Computed values

[GLLB-SC] Cu2CdSiSe2S2 (space group C2, #5): calculated E_g (GLLB-SC) = 1.95 eV